DFT results

1. LuScO2S [P4mm]: TASK (remark: doubtful) harmonic mean of the directional hole effective masses 1.028 m_0
2. Ru3Mo3N4 [P4mm], on the lattice of Nb3Mo3N4: HSE magnetic moment 0.34 μB per atom
3. Zr3S4Te2 [P3m1], ε_biax = -3% in the (0001) plane: optB88-vdW DOS near E_F (about ±0.2 eV) 0.279 states/eV per atom
4. ordered In0.2Ga0.8As0.4Sb0.6 [Imm2], under biaxial strain of +2% in the (001) plane, other dimensions fixed: r²SCAN strain energy 8.375 meV atom⁻¹, mean biaxial stress (tension positive) 2.327 GPa